We ran HSE06 on a vacancy of Ti in rutile TiO2 (P42/mnm) (net spin 0 μB at charge -2 and 1 μB at charge -3, in a metastable form at charge -3) (remark: one charge is never the lowest (negative U); an unsure charge correction; depends on the cell's size; such energies were too low in their lab check) and found that its vertical optical transition energy for electron ionization at q = -3 is 1.27 eV. When layered hexagonal (held flat) GaN with Mg on 25% of the cation sites and Sn on 25% of the cation sites (stress-free, one quasi-random Ga24Mg12Sn12N48 cell) is calculated with HSE06 on r²SCAN+rVV10 geometries (remark: not checked against measurements), the valence band edge relative to the wurtzite VBM, with levels aligned at the anions is 0.36 eV and the CBM offset from the wurtzite phase with alignment at the anions is 0.13 eV. When an In atom (bonded to 5 O at 2.09 to 2.19 Å) in In-Ga-Zn oxide (amorphous, 2:1:3 metal atomic ratio) (quenched, defect-free, sample ID 5) is calculated with r²SCAN (remark: such values missed their lab check, which had only other elements; a learned potential made the glass), the indium-115 quadrupolar coupling C_Q is 288 MHz and the η (EFG) is 0.33. When the reaction Ru(cymene)(chd)* → Ru(cyclo[C(CH(CH3)2)CHCHC(CH2)CHCH])(chd)* + H* on Ru(0001) precovered with 7.5 O per nm² (1.59 nm² cell, chd: 1,3-cyclohexadiene, cymene: p-cymene) is calculated with harmonic transition-state theory on optB88-vdW//rev-vdW-DF2 (remark: the same calculation in rev-vdW-DF2 missed its lab check on clean surfaces' barriers; any barrier to entering the layer is left out; may be too fast, as any rise to the separated fragments isn't counted), the log10 of the reactive sticking coefficient at 300 °C, neglecting site blocking by the layer is 0.0. We ran r²SCAN on an O atom (neighbours Zn at 1.98 Å (which has 4 O), Zn at 2.00 Å (4 O), Zn at 2.03 Å (4 O), Zn at 2.04 Å (4 O)) in amorphous Ga-Zn oxide (Ga:Zn = 1:5) (defect-free, quenched sample 4) (remark: not checked against measurements; a learned potential made the glass) and found that its initial-state O 1s binding energy relative to the average for oxygen in the defect-free film is 0.33 eV. When a substitutional niobium impurity at the zirconium site next to a substitutional yttrium impurity at the zirconium site in monoclinic zirconium(IV) oxide (P2_1/c, #14) (charge 0, atom: O with 1 Nb at 1.89 Å, 1 Zr at 2.20 Å and 1 Y at 2.24 Å, 1.9 Å from the defect) is calculated with r²SCAN, the O Bader charge q (ground state) is -1.22 e and the change in O Bader charge relative to the perfect crystal is 0.08 e. When a loss peak (mostly the O-H stretch of weakly hydrogen-bonded OH bonded to Si) in the infrared difference spectrum (after less before, reacting groups only, field normal to the surface, 20 cm-1 line width) of the step O-Ru(C5H5)(CO)2* + H2O → O-Ru(OH)(CO)2* + CpH (earlier: RuCpEt(CO)2 binds at O-H and loses Et as C2H6) on α-cristobalite SiO2(101) with 4.9 single silanols per nm² (1.6 nm² cell) is calculated with r²SCAN+rVV10 (remark: not checked against measurements; the product may have lower forms), the equivalent single-line IR intensity of the bleach (peak-height basis, per cell) is 47 km/mol. When the reaction Si-N + CH3OH → Si-OCH3 + H-N of one molecule with one Si-N bond in amorphous SiOCN containing 11 atomic percent hydrogen (modeled as Si40O40N18C10H14) (one representative bond, length 1.72 Å, reacting Si center with 2 O and 2 N neighbors, departing N with 3 Si at 122° and 127° relative to the bond) is calculated with PBE0-D3(BJ) on r²SCAN+rVV10 geometries (remark: the same calculation in r2SCAN+rVV10 missed its lab check on reaction energies; the glass is a bond-switching model; other bonds change too; the attacked bond doesn't fully break), the reaction energy ΔE referenced to the isolated molecule and the bare glass, negative if favorable is 1.01 eV. We ran r²SCAN on an O atom (bonded to 3 In and 1 Zn; 2.79 Å from the defect) at interstitial H (charge -1; as a hydroxyl; nearest metals Zn at 2.4 Å, In at 2.5 Å, Zn at 2.8 Å, Zn at 2.8 Å and Zn at 2.9 Å) in amorphous In-Zn-O with In:Zn = 2:1 (remark: such values missed their lab check; a learned potential made the glass; it may ionize in a larger cell; metals trap two of the electrons, and in HSE06 such forms are almost never as stable as charge +1; includes a lasting rearrangement of the glass) and found that its ¹⁷O C_Q is 2.66 MHz and its η (EFG) is 0.52. We ran HSE06-D3//r²SCAN+rVV10 on ZnEt₂ on the pristine InAs(110) surface (adsorbed as the whole molecule, 0.64 per square nanometre) (remark: the same calculation in r2SCAN+rVV10 missed its lab check) and found that its adsorption energy, negative when adsorption is favourable is -1.13 eV. When a surface Zn atom (bonded to 5 O, and to Cl of the adsorbate; 1.0 Å below the adsorbate-free surface's top heavy atom) beside intact adsorbed BCl3 on hydroxylated (0001) slab of wurtzite ZnO (bridging OH: 5.6 nm⁻²) (coverage 0.92 × 10¹⁴ cm⁻²) is calculated with r²SCAN ΔSCF on r²SCAN+rVV10 geometries (remark: its lab check passed, but had no case like this; the slab has an unscreened polarization field; the slab's own field lowers the top's lines by roughly 0.2 eV against the substrate's; its calibration, in a metal, may not carry over; at best metastable, as a reacted form is lower; a bond of the surface opens), the Zn 2p3/2 BE (vs. E_vac of the adsorbate-free surface, one-point calibration to experiment) is 1024.07 eV. When the reaction Si-O + NH3 → Si-NH2 + H-O of one molecule with one Si-O bond in a-SiOₓ (x = 1.5, Si44O66 model) (lowest value found among bonds of this type) is calculated with r²SCAN on r²SCAN+rVV10 geometries (remark: the same calculation in r2SCAN+rVV10 missed its lab check on reaction energies; the glass is a bond-switching model), the reaction energy ΔE referenced to the isolated molecule and the bare glass, negative if favorable is 0.21 eV. When the reaction Al(acac)2* + F* → Al vacancy + AlF(acac)2(g) at a top Al atom (originally bonded to 6 F) on six-coordinate site of α-AlF3(01-12) (A = 1.92 nm² per surface cell) is calculated with rev-vdW-DF2//r²SCAN+rVV10 (remark: not checked against measurements; a state may be metastable), the etch product desorption energy is 4.89 eV. When an ordered monolayer of the amine C18H39N (R-NH2 → RNH2*, R = octadecyl) on pristine Al(111) (3.63 × 10¹⁴ molecules/cm², 1 per cell) is calculated with BEEF-vdW on rev-vdW-DF2 geometries (remark: not checked against measurements), the WF of the uncoated surface is 4.29 eV. We ran TASK on near-interface N vacancy in Al2O3/Al0.25Ga0.75N(0001) (1.5 Å deep in Al0.25Ga0.75N, interface 1, Ga-face (0001) Al0.25Ga0.75N/Al2O3) (remark: one site in one model; one charge is only metastable; the same calculation in HSE06 missed its lab check) and found that its ε(-1/-2) − E_VBM, Al0.25Ga0.75N is 4.01 eV and its ε(-2/-3) − E_VBM, Al0.25Ga0.75N is 3.98 eV. We ran rev-vdW-DF2//r²SCAN+rVV10 on the reaction OH(surface) + HCl(g) → Cl(surface) + H2O(g) on hydroxylated α-Al2O3(1-102), with 4.1 terminal OH and 4.1 bridging OH per nm², after replacing 5.8 OH per nm² by Cl (1.22 nm² cell) (remark: not checked against measurements; a rebuilt layer, which a real surface needn't reach; the starting surface has a lower form) and found that its mean energy of reaction for raising the coverage from 2.5 per nm² to this value is 0.35 eV. We ran r²SCAN+rVV10 on the band of the antisymmetric Ru-C stretch of CH bonded to two C and Ru (the lower in wavenumber of 2 such; one mode per cell) at the reacting site after the step Ru(EtCp)2 → C14H17Ru* + H* (Ru(EtCp)2 dissociates at a C-H bond of an ethyl's CH3) on bare Ir(111) surface (A_cell = 1.0 nm²) (remark: not checked against measurements; the product may have lower forms) and found that its integrated IR absorption intensity per cell, polarised along the surface normal is 0.5 km/mol. We ran LAK with a full core hole on r²SCAN geometries on an O atom (neighbours Ga at 1.88 Å (which has 4 O), Ga at 2.02 Å (5 O), In at 2.29 Å (5 O), In at 2.39 Å (6 O)) in In-Ga-Zn oxide (amorphous, 3:2:1 metal atomic ratio) (defect-free quenched configuration #4, spectral broadening 1 eV, measured ZnO peak used as the energy calibration standard) (remark: such values missed their lab check; a learned potential made the glass) and found that its X-ray absorption onset E_onset at the O K edge (0.25 Mb criterion) is 532.05 eV, its centroid energy of the O K-edge absorption spectrum between 528 and 548 eV is 538.52 eV, its X-ray absorption peak energy E_p (O K edge, 1st of 4 peaks) is 534.0 eV, its O K-edge XAS peak position (peak 2 of 4) is 536.3 eV, its energy of the 3rd of 4 peaks in the O K-edge XAS spectrum is 539.3 eV and its O K-edge XAS peak position (4th of 4 peaks) is 542.9 eV. We ran PBEsol on HSE06 geometries on a substitutional calcium impurity at the aluminum site next to a substitutional scandium impurity at the aluminum site in wurtzite aluminium nitride (charge 0, spin 1/2, about C1 symmetry, nucleus: Al with 4 N at 1.85 to 1.93 Å, 1.93 Å from the atom with the most spin) (remark: the isotropic part lacks core polarization) and found that its a_iso(²⁷Al) is -14.1 MHz and its b(²⁷Al) = (A_∥ − A_iso)/2 is 0.68 MHz. When a substitutional carbon impurity at the oxygen site next to a substitutional lutetium impurity at the hafnium site in m-hafnium(IV) oxide (energetically preferred configuration in each charge state) is calculated with DD-r²SCAN (remark: the supercell may bias an open shell's anisotropy; not checked against measurements), the dE_f/dε for biaxial strain in the (001) plane, tension positive, q = 0 is -218 meV/% and the dE_f/dε (uniaxial stress ∥ [100], tensile ε > 0, q = 0) is -102 meV/%. We ran RPBE//rev-vdW-DF2 on Ru(CH3NC(CH3)NCH2)(Me-amd) adsorbed on Al/Ru-terminated RuAl(110) (Me-amd: N,N'-dimethylacetamidinate) (remark: the same calculation in rev-vdW-DF2 missed its lab check) and found that its ΔE_f [Ru(s), CH4(g), NH3(g), H2(g) reference] is 11.32 eV. We ran DLPNO-CCSD(T)/CBS//B3LYP-D4 plus ωB97M-V/SMD solvation on hydrolysis of the Si–N bond in the silicon nitride cluster model SiF3-NHSiH3 by water in aqueous solution (without additional explicit water molecules, etchant 1 mol L⁻¹, associative route) (remark: this method missed its lab check; ωB97M-V's Si-N barriers are far below those from measured etch rates) and found that its largest free energy barrier at 25 °C measured from the reactants or any preceding minimum is 116.0 kJ/mol and its log10 of the Eyring rate constant per bond (s⁻¹) in pure water at 25 °C is -7.5. We ran r²SCAN+rVV10 on a 4-atom Pd cluster on TiN(111), with a full layer of O in the places of the next N (lowest form found, unreacted with the surface) (remark: this method missed its lab check; this method wrongly makes the bulk metal magnetic; an idealized termination) and found that its energy per atom relative to the bulk metal is 1.89 eV. We ran r²SCAN+rVV10 on a ferroelectric o-phase (Pca21) Hf0.5Zr0.5O2 (001) layer between two grounded W (110) contacts (t = 8 cation layers, cation-ordered, W (bcc) strained to lattice-match the film, abrupt monodomain model, P = 0 for cubic fluorite, upper interface with Sc on every outermost cation site and 1/2 V_O per site, P up (toward the upper interface)) (remark: not checked against measurements; the film became distorted at an interface) and found that its n-type Schottky barrier shift at the top interface with respect to the stoichiometric case is -1.25 eV.